Computed values

SevenNet-l3i5 (machine-learned potential) predicts that rhombohedral C1 Mo1 Si1 Ta1 (R3m) has a ΔEf of -0.36 eV/atom. DFT-LDA gives tetragonal Ca1 O6 Sr1 Zr2 (P4/mmm) a ΔEf of -3.58 eV/atom. MS2 gives orthorhombic lead zirconate titanate 50/50 (Amm2) (remark: doubtful: it includes the strain energy of another functional's geometry) a ΔEf of -2.55 eV/atom. GGA-PBEsol predicts that TiCo6Ge3Si3 (P6mm) has a ΔEf of -0.51 eV/atom. r²SCAN predicts that monoclinic Fe1 O6 Pb2 Ta1 (C2/m) has a ΔEf of -2.04 eV/atom. Experimentally, NiSi (Pnma) has a formation enthalpy of -20.6 kcal/mol (298 K). DFT-LDA gives cubic nickel monosilicide (Fm3̄m) (remark: doubtful: it includes the strain energy of another functional's geometry) a ΔEf of -0.01 eV/atom. GGA-PBEsol predicts that CsCl-type TaMo has a ΔEf of -0.19 eV/atom. r²SCAN predicts that Y3Sc2GaN6 (P2/m) has a ΔEf of -1.64 eV/atom.